Computed values

We ran r2SCAN on InCu4Ni [P6/mmm, no. 191] and found that its crystal density is 9.191 g/cm³, its mean nearest-neighbour (NN) spacing is 2.460 Å and its average distance from Ni to its 14 nearest neighbors is 2.663 Å.

When SnCa3F2 [Cmcm, no. 63] is calculated with PET-MAD-S 1.6 (machine-learned potential), the softest optical mode frequency at q = 0 (negative if unstable) is 55.52 cm⁻¹.

We ran PBEsol0 on ordered Ca2SiSe3.5S0.5 [Pm, no. 6] (+0.8% biaxial strain in the (100) plane) and found that its calculated band gap is 4.0 eV.

We ran M08-SO on MnMgC2O6 [R-3, no. 148] (-0.5% biaxial strain in the (10-10) plane) and found that its net magnetization is 0.5 μB per atom.

We ran MACE-MPA-0 (machine-learned potential) on MnCr2Ta [F-43m, no. 216] and found that its formation enthalpy is 0.0 eV per atom.

We ran HSE12 on hexagonal ZrO and found that its softest optical mode frequency at q = 0 (negative if unstable) is 198.1 cm⁻¹.

When ordered AlSb0.5As0.5 [P-4m2, no. 115] is calculated with WC, the enthalpy of mixing ΔH_mix from the F-43m end members AlAs and AlSb is 31.32 meV per atom.

We ran PBEsol on PtBaTe [P-6m2, no. 187] and found that its bulk modulus B0 is 65 GPa.

When KScPo2 [P63/mmc] is calculated with r²SCANh, the calculated lowest direct band-gap energy E_dir is 1.977 eV.

When HfTe2 [C2/m, no. 12] is calculated with r²SCAN+D3(BJ), the crystal density is 7.784 g/cm³, the mean nearest-neighbour (NN) spacing is 2.881 Å and the average distance from Te to its 3 nearest neighbors is 2.882 Å.

We ran PET-OMat-S (machine-learned potential) on ordered Zr0.5Ti0.5Ta2Mo3 [C2/m, no. 12] and found that its mean atomic volume is 17 Å³/atom.

We ran MACE-MPA-0 (machine-learned potential) on PdCo2FeN [P4/mmm, no. 123] (+1.12% shear strain between [110] and [001]) and found that its energy relative to the unstrained structure is 0.416 meV per atom and its shear stress σs is 1.075 GPa.

We ran TASK on BeSrPH [P3m1, no. 156] and found that its calculated lowest direct band-gap energy E_dir is 3.301 eV.

We ran PBEsol on Al3InSe4 [Pm-3m] (+1.6% uniaxial strain along [110]) and found that its calculated band gap is 0.0 eV.

We ran EAM (force field) on NiCu2Pt6Co3 [C2/m, no. 12] and found that its speed of sound (shear waves, polycrystal) is 1.896 km s⁻¹ and its Debye temperature (elastic) is 271.9 K.

We ran HSE06 on Cu4Zr6TiSc [I4mm, no. 107] (+2.4% biaxial strain in the (001) plane) and found that its density of states within about 0.4 eV of the Fermi energy is 0.509 states/eV per atom, its energy relative to the unstrained structure is 9.968 meV per atom and its average in-plane normal stress (+ tensile, − compressive) is 3.440 GPa.

We ran r²SCAN+rVV10 on AgNi4 [C2/m, no. 12] and found that its net magnetization is 0.6 μB per atom.

When HfTaF6 [Fm-3m] is calculated with LDA (remark: doubtful: a missing or small moment may come from starting with too little spin, or none), the density of states within about 0.2 eV of the Fermi energy is 0.893 states/eV per atom.

When monoclinic wolframite NbScO4 (-1% uniaxial strain along [001]) is calculated with PBEsol, the mean atomic volume is 11 Å³/atom.

We ran HSE06 on Si5C [P3m1, no. 156] (at 6 GPa) (remark: without LO-TO splitting) and found that its highest phonon wavenumber at q = 0 (without LO–TO splitting) is 783 cm⁻¹.

We ran LDA on Al3SbAs2 [I-4m2, no. 119] and found that its mean atomic volume is 24 Å³/atom.

We ran r2SCAN on TiTa3 [Immm] (at 8 GPa) and found that its mean atomic volume is 17 Å³/atom.

We ran r2SCAN on V4Cr [R-3m] (+0.75% shear strain between [11-20] and [0001]) and found that its density of states within about 0.2 eV of the Fermi energy is 1.313 states/eV per atom, its energy relative to the unstrained structure is 0.144 meV per atom and its shear stress σs is 0.503 GPa.

When CuRuTi4 [P4/mmm, no. 123] (on the lattice of Ti4RuAg) is calculated with r2SCAN, the bulk resistivity at room temperature is 23 μΩ-cm.